Computed values

Task: estimate the PBEsol ΔSCF on r2SCAN+rVV10 geometries result for a C atom (bonded to 3 H and Pt; C-Pt 2.14 Å) of intact adsorbed Pt(MeCp)Me3 on 0.25 ML O(hcp)/Ru(0001)-(2×2) (coverage 0.99 per nm²) (remark: not checked against measurements; partly dissociated, with a bond stretched by over 18%).
Answer: C 1s binding energy plus the adsorbate-free surface's work function, minus the 1s binding energy of C bonded to 3 H and Pt in gas-phase Pt(MeCp)Me3 -0.64 eV